Simulation summary

formula & symmetry & system & method & remark & result \\
\hline
near-interface Si dangling bond with two O and one Si back-bonds at SiO$_2$ on Si(111) & - & 1.4 Å into the amorphous SiO2 from interface 1, total charge 0, reaction: Si• + NH3 → Si-NH2 + H & r²SCAN & one path at one site in one model; the released atom ends up bonded, not free; an end point may not be fully relaxed; more than one step, with one saddle converged; the path dips below its end; only H's modes are counted, with one too many at the saddle; not checked against measurements & ZPE(TS) − ZPE(initial state), H isotope -0.005 eV; zero-point vibrational energy (ZPVE) correction to the forward barrier height, deuterium case -0.004 eV; ZPE(transition state) − ZPE(final state) for hydrogen 0.152 eV; zero-point energy correction to the reverse barrier for deuterium 0.107 eV; ΔZPE of reaction for H -0.157 eV; ΔE$_{ZPE}$ (reaction, D) -0.111 eV \\
neutral C atom interacting with a neutral Bi atom in vacuum & - & different orbitals for different spins, lowest state found & scalar-relativistic r2SCAN & - & number of unpaired electrons (n$_α$ − n$_β$) at r = 0.5 Å 1; number of unpaired electrons (n$_α$ − n$_β$) at r = 0.6 Å 1; number of unpaired electrons (n$_α$ − n$_β$) at r = 0.7 Å 1; number of unpaired electrons (n$_α$ − n$_β$) at r = 0.8 Å 1; number of unpaired electrons (n$_α$ − n$_β$) at r = 0.9 Å 1; number of unpaired electrons (n$_α$ − n$_β$) at r = 1 Å 1 \\
perovskite cell of 8 SrHfO$_3$ units with co-substitution of 1 Hf by Al and 1 O by F & - & most favorable arrangement found, cell and ions relaxed, space group P1, pseudo-cubic axes with a ≤ b ≤ c, monodomain fixed-strain response at 0 K & r2SCAN+rVV10 with PBEsol's Born charges and ε∞ & this method missed its lab check & lowest principal static k-value 22.9; middle principal value of the diagonalised static permittivity tensor 24.8; largest principal component of the total (electronic + ionic) static dielectric tensor 36.4 \\
the gas-phase dissociative ionization e⁻ + CoCl(CO)3 → Co(CO)3⁺ + Cl + 2 e⁻ & - & - & r2SCAN-D4//ωB97X-D3(BJ) & not checked against measurements; a ground state's spin is unsure & thermodynamic threshold energy at 0 K 11.18 eV \\
splitting of adsorbed CHOH into adsorbed COH and one hydrogen adatom on the nitrogen-terminated (10$\bar{1}$1) plane of epsilon-phase TaN & - & - & r2SCAN+rVV10//rev-vdW-DF2 & the same calculation in rev-vdW-DF2 missed its lab check & barrier height from the adsorbed reactant to the transition state 0.77 eV \\
hydroxylated m-HfO$_2$($\bar{1}$11) with 2.3 terminal and 2.3 bridging OH groups per nm² & - & band of the antisymmetric Hf-O stretch of O bonded to two Hf (mixed with the skeletal bend at Hf bonded to seven O; one mode per cell) at the reacting site before the step (O)2HfCl2* + H2O → (O)2HfCl(OH)* + HCl (earlier: HfCl4 binds at O-H and loses Cl as HCl, then the grafted group loses Cl as HCl to another O-H), cell covering 1.3 square nanometres & GGA-PBEsol & not checked against measurements & infrared band strength per cell for out-of-plane polarisation 110 km/mol \\
SiO$_2$ & No. 152 & α-quartz type, under purely uniaxial tensile stress along [0001] & r²SCAN & - & stored elastic energy at 13.8% elongation 73.0 meV per atom; stored elastic energy at 15% elongation 88.1 meV per atom; stored elastic energy at 17.5% elongation 123.5 meV per atom; stored elastic energy at 20% elongation 166.3 meV per atom; stored elastic energy at 22.5% elongation 216.8 meV per atom; stored elastic energy at 25% elongation 275.1 meV per atom \\
atomic bromine (one atom) on freestanding 1L 1H-WS$_2$ with one vacancy in the top S sublayer & - & at the saddle point for passage through the sheet & r2SCAN+rVV10 & bonds of the sheet break open & theoretical gap between the highest occupied and lowest unoccupied states at Γ for a sheet supercell of 80 atoms 0.42 eV \\
the gas-phase reaction GaMe2(NHiPr) → GaMe2(NH2) + propene & - & - & transition-state theory on ωB97M(2)//PBE0-D3(BJ) & not checked against measurements & log10(k∞/s⁻¹) at 200 °C -20.1; log10(k∞/s⁻¹) at 300 °C -14.2; log10(k∞/s⁻¹) at 400 °C -10.0 \\
amorphous phase of In-Ga-Zn-O with 1:1:2 cation stoichiometry & - & O atom (bonded to 2 In and 2 Zn; 3.20 Å from the defect) at an O vacancy holding one H (charge +1; as H on metal; the missing O was bonded to 2 In and 2 Zn; nearest metals In at 1.9 Å, Zn at 2.5 Å, In at 2.6 Å, Zn at 3.0 Å and Zn at 3.4 Å) & HSE06 on r2SCAN geometries & such values missed their lab check; a learned potential made the glass & ¹⁷O QCC (C_Q) -0.91 MHz \\
4H-SiC(0001), with one H on each top Si atom & - & reaction Si-H* + MoO2Cl2 → Si-(MoO2Cl2·H)*, 0.98 nm² cell, gas at 10 Pa & transition-state theory on HSE06-D3(BJ)//r2SCAN+rVV10 & r2SCAN+rVV10 missed its lab check on sticking probabilities; on the hexagonally stacked one of this polytype's two terraces; the product can fall back, so it assumes a further step that takes 1 s & lg(r$_{net}$ / s⁻¹) per site, competing pathways excluded, T = 150 °C -7.9; lg(r$_{net}$ / s⁻¹) per site, competing pathways excluded, T = 250 °C -6.5; lg(r$_{net}$ / s⁻¹) per site, competing pathways excluded, T = 350 °C -5.8; lg(r$_{net}$ / s⁻¹) per site, competing pathways excluded, T = 450 °C -6.6 \\
gas-phase silylation Ru(CH3)Cp(CO)2 + Si2H6 → Ru(SiH3)Cp(CO)2 + SiH3CH3 & - & - & transition-state theory with Eckart tunneling on PW6B95-D3(BJ)//ωB97X-D3(BJ) & not checked against measurements; part of the path wasn't followed, so the barrier may be higher & decadic logarithm of the reaction rate constant in cm³ per molecule per second at 100 °C in the high-pressure limit -34.9; decadic logarithm of the reaction rate constant in cm³ per molecule per second at 200 °C in the high-pressure limit -30.8; decadic logarithm of the reaction rate constant in cm³ per molecule per second at 300 °C in the high-pressure limit -28.1; decadic logarithm of the reaction rate constant in cm³ per molecule per second at 400 °C in the high-pressure limit -26.1 \\